Compound	Symmetry	Theory	Absolute value of the piezoelectric charge constant d_33 along the c axis [pC/N]
ordered MgTe0.5Se0.5	#160	r²SCAN+rVV10, for one domain at 0 K	5.2
CrTaO4	#109	r²SCAN+rVV10, for one domain at 0 K	1.1
cubic ZnTe	-	r²SCAN+rVV10, for one domain at 0 K	0.0
Mg4MnSe5	#82	r²SCAN+rVV10, for one domain at 0 K	0.0
Gd3GaS6	#36	r²SCAN, for one domain at 0 K	1.4
GdInO3	P63cm	r²SCAN, for one domain at 0 K	0.3
Ga(IO3)3	#173	r²SCAN, for one domain at 0 K	38.0
Bi24Nb2O41	#16	r²SCAN, for one domain at 0 K	0.0
MgZnO2	P3m1	r²SCAN, for one domain at 0 K	16.4
Sc2TiO5	#38	r²SCAN, for one domain at 0 K	0.4
Al5Sb3Te3	#25	r²SCAN, for one domain at 0 K	0.1
CsBaCoF6	F-43m	r²SCAN+U, for one domain at 0 K	0.0
MgSnN2	Pna21	r²SCAN, for one domain at 0 K	8.8
Sr2Fe2O5	#46	r²SCAN+U, for one domain at 0 K	3.5